{"formula": "triclinic ReNaH₂Cl₈", "sg": "P-1, no. 2", "xc": "r2SCAN+rVV10", "elastic constant (C45) [GPa]": 1.5, "elastic constant (C46) [GPa]": 0.4, "elastic constant (C56) [GPa]": -0.1}
{"formula": "tetragonal lanthanum palladium zinc silicide La₂Pd₄ZnSi₃", "sg": "P-4m2, no. 115", "xc": "r²SCAN", "bulk modulus [GPa]": 123}
{"formula": "monoclinic ordered SrTe₀.₇₅Se₀.₂₅", "sg": "P2/c, no. 13", "xc": "r2SCAN+rVV10", "distance to the next valence band [eV]": 0.00}
{"formula": "FeGaF5", "sg": "C2/m", "xc": "r2SCAN+U", "mean Bader basin volume (Fe) [Å³]": 10.6, "mean Bader basin volume (Ga) [Å³]": 6.2, "mean Bader basin volume (F) [Å³]": 14.2}
{"formula": "Li3ScIn2O6", "sg": "C2/m", "xc": "r²SCAN", "nearest neighbours (Sc–O) [Å]": 2.13, "nearest neighbours (In–O) [Å]": 2.18, "nearest neighbours (Li–O) [Å]": 2.20}
{"formula": "rock-salt lead selenide", "xc": "r2SCAN+rVV10", "electrons per atom (filled shells, Pb 6s)": 1.9, "band centre from the valence band top (filled shells, Pb 6s) [eV]": -7.59, "electrons per atom (filled shells, Pb 6p)": 1.6, "electrons per atom (filled shells, Se 4p)": 4.6, "band centre from the valence band top (filled shells, Se 4p) [eV]": -2.50}
{"formula": "Ta2RhPt", "sg": "P4/mmm", "xc": "r²SCAN", "interband ε2 (0.5 eV)": 21, "interband ε2 (0.75 eV)": 15, "interband ε2 (1 eV)": 20, "interband ε2 (1.25 eV)": 20, "interband ε2 (1.5 eV)": 22, "interband ε2 (2 eV)": 32}
{"formula": "rhombohedral Ba-Pd-Au compound Ba₂Pd₃Au", "sg": "R-3m, no. 166", "xc": "r²SCAN", "reflectance (450 nm) [%]": 48, "reflectance (550 nm) [%]": 46, "reflectance (633 nm) [%]": 48, "reflectance (650 nm) [%]": 48}
{"formula": "Mn2As", "sg": "Pm", "xc": "r²SCAN", "elastic constant (C46) [GPa]": -1.9}
{"formula": "monoclinic Th-Os-Ag compound Th₂OsAg", "sg": "P2₁/m, no. 11", "xc": "r²SCAN", "interband ε2 (3 eV)": 17, "interband ε2 (5 eV)": 8.9}
{"formula": "tetragonal neptunium iron silicide NpFe₂Si₂", "sg": "I4/mmm, no. 139", "xc": "r²SCAN", "interband ε2 (0.5 eV)": 61, "interband ε2 (0.75 eV)": 46, "interband ε2 (1 eV)": 35, "interband ε2 (1.25 eV)": 25, "interband ε2 (1.5 eV)": 23, "interband ε2 (2 eV)": 17}
{"formula": "triclinic Cu₂CoFe₃P₆O₂₄", "sg": "P1, no. 1", "xc": "r2SCAN+U", "net magnetic moment [μB per atom]": 0.19}